Simulation summary

At the DFT-LDA level, Sc3N2 (No. 166) shows an electronic DOS in a window of about ±0.2 eV centered on the Fermi energy of 0.595 states/eV per atom. At the r²SCAN+rVV10 level, CoPt8 (No. 139) shows an electronic DOS in a window of about ±0.2 eV centered on the Fermi energy of 1.028 states/eV per atom, a near-EF spin polarization of -15.86 % and a largest local magnetic moment (spin contribution) of 2.331 Bohr magnetons. At the WC level, TaZrCN (No. 186) shows an electronic DOS in a window of about ±0.2 eV centered on the Fermi energy of 0.260 states/eV per atom. According to rMGGAC, In2AlGaN3As (No. 8) has an electronic DOS in a window of about ±0.2 eV centered on the Fermi energy of 0.109 states/eV per atom. According to r2SCAN meta-GGA, Cd2Zn3Al (No. 166) has an electronic DOS in a window of about ±0.2 eV centered on the Fermi energy of 0.289 states/eV per atom, an intraband plasma frequency ωp (isotropic average) of 8.223 eV, an intraband plasma energy for polarisation parallel to the basal plane of 7.250 eV, a free-carrier plasma energy in the c direction of 9.884 eV, a ⟨ρλ⟩ (orientational average) of 9.743 10⁻¹⁶ Ω m² and a basal-plane ρλ of 12.02 10⁻¹⁶ Ω m². According to vdW-DF3-opt2, Ti2Sn (P63/mmc) (at 12 GPa) (remark: doubtful: the average over energy may be far from the value at the Fermi level itself, and can even change the other way) has an electronic DOS in a window of about ±0.2 eV centered on the Fermi energy of 0.523 states/eV per atom. According to vdW-DF3-opt2, Rh2PtCu2Al3 (No. 35) has an electronic DOS in a window of about ±0.2 eV centered on the Fermi energy of 0.370 states/eV per atom. At the TPSS level, CoRh2Pt (I-4m2) shows an electronic DOS in a window of about ±0.2 eV centered on the Fermi energy of 1.358 states/eV per atom, a mean magnitude of the group velocity on the Fermi surface of 3.016 10⁵ m/s, a near-EF spin polarization of -20.56 % and a largest local magnetic moment (spin contribution) of 1.882 Bohr magnetons.